Compound	Space group	System	Theory	Result
orthorhombic TiHfSr2O6	#25	under uniaxial strain of +1.5% in the [100] direction	DFT (PBEsol)	maximum first-shell bond length around titanium 2.207 Å; ⟨ε⊥⟩ -0.340 %
Ti7Nb2	P-6m2	-	PET-OMat-S (machine-learned potential)	elastic stiffness coefficient c44 22.35 GPa
GaSb	-	-	PBE+D3(BJ)	atomic volume 28.8 Å3/atom
NaMnO2	P-1	-	DFT (PBEsol)	magnetic moment per atom 0.00 μB per atom